Computed values

Within DD-PBE0 on HSE06 geometries, a defect pair of a Li-on-Ga substitution and a Li interstitial in monoclinic gallium sesquioxide (charge 0, spin 1/2, on the Ga site with 4 O at a mean 1.84 Å, about C1 symmetry) (remark: a lower, rearranged state exists) is found to have a sum of Ga atomic spin populations of -0.02 electrons, a sum of Li atomic spin populations of 0.00 electrons and a sum of O atomic spin populations of 1.02 electrons.
A defect pair of a S-on-P substitution and a S-on-P substitution in gallium monophosphide (charge +1, spin 1/2, about C2v symmetry) was studied in DD-PBE0 on HSE06 geometries (remark: this charge is never the stable one), where its sum of Ga atomic spin populations equals 0.52 electrons, its sum of P atomic spin populations equals 0.28 electrons and its sum of S atomic spin populations equals 0.20 electrons.
Within PBEsol on HSE06 geometries, a defect pair of a Ga-on-Mg substitution and a N-on-O substitution in magnesium monoxide (charge -1, spin 1/2, about C4v symmetry) (remark: this charge is never the stable one) is found to have a sum of Ga atomic spin populations of 0.31 electrons, a sum of Mg atomic spin populations of 0.18 electrons, a sum of N atomic spin populations of 0.06 electrons and a sum of O atomic spin populations of 0.44 electrons.
Within DD-PBE0 on HSE06 geometries, a Ga-on-P substitution in indium monophosphide (charge +3, spin 1/2, about Cs symmetry) (remark: this charge is never the stable one) is found to have a sum of Ga atomic spin populations of 0.27 electrons, a sum of In atomic spin populations of 0.34 electrons and a sum of P atomic spin populations of 0.39 electrons.
Ga on Hf's site next to Ta on Hf's site in HfZrO4 (Pc) (polar orthorhombic phase, Hf and Zr in alternate (001) planes, charge -1, spin 1/2, about C1 symmetry) was studied in r²SCAN on HSE06 geometries, where its sum of Ga atomic spin populations equals 0.00 electrons, its sum of Hf atomic spin populations equals 0.02 electrons, its sum of O atomic spin populations equals 0.23 electrons, its sum of Ta atomic spin populations equals 0.65 electrons and its sum of Zr atomic spin populations equals 0.11 electrons.
A Re-on-Ga substitution in gallium mononitride (charge +3, spin 1/2, about Cs symmetry) was studied in PBEsol on HSE06 geometries, where its sum of Ga atomic spin populations equals 0.12 electrons, its sum of N atomic spin populations equals 0.30 electrons and its sum of Re atomic spin populations equals 0.57 electrons.
Within PBEsol on HSE06 geometries, Ga on Zr's site next to Ge on Zr's site in monoclinic ZrO2 (P21/c) (charge 0, spin 1/2, about C1 symmetry) (remark: a lower, rearranged state exists) is found to have a sum of Ga atomic spin populations of -0.01 electrons, a sum of Ge atomic spin populations of -0.01 electrons, a sum of O atomic spin populations of 1.01 electrons and a sum of Zr atomic spin populations of 0.00 electrons.
A defect pair of a Ga-on-Sn substitution and an O-site vacancy in rutile tin(IV) oxide (P42/mnm, no. 136) (charge +2, spin 1/2, about Cs symmetry) was studied in DD-PBE0 on HSE06 geometries, where its sum of Ga atomic spin populations equals -0.01 electrons, its sum of O atomic spin populations equals 1.02 electrons and its sum of Sn atomic spin populations equals -0.01 electrons.